Calculated properties

With rev-vdW-DF2, we obtain for the band of the bend of OH bonded to Ir and Si (one mode per cell) at the reacting site after the step O-H* + Ir(EtCp)(cod) → O-Ir(cod)* + EtCpH (cod = 1,5-cyclooctadiene) on (101)-oriented alpha-cristobalite SiO2 with 4.9 Q3 Si-OH surface sites per nm² (cell area 1.6 nm²) (remark: such values missed their lab check in r2SCAN+rVV10; the product may have lower forms) a harmonic wavenumber of 1032 cm-1.